Calculated properties

RPBE//rev-vdW-DF2 gives H2O on (0001)-oriented ruthenium with a preadsorbed MeCp density of 1.9 × 10¹⁴ cm⁻² (in-plane cell area 1.59 nm²) (remark: the same calculation in rev-vdW-DF2 missed its lab check on clean surfaces; the clean surface's cell may differ in width) a coverage-induced change in adsorption energy from the clean surface (positive if weaker) of 0.13 eV.

optB88-vdW//rev-vdW-DF2 predicts that HCOOH adsorbed on Mo(110) precovered with 1.1 PhMe per nm² (1.75 nm² cell) (remark: the same calculation in rev-vdW-DF2 missed its lab check on clean surfaces; the clean surface's cell may differ in width) has a coverage-induced change in adsorption energy from the clean surface (positive if weaker) of 0.00 eV.